Simulation summary

Formula	Case	Functional	Length of the new W-O bond in the product [Å]	Length of the new F-Mg bond in the product [Å]
MgO(100) surface, no adsorbates or surface termination groups	reaction WF6 → WF5* + F* (dissociative adsorption), in-plane supercell area 1.41 nm²	r2SCAN+rVV10	1.71	2.24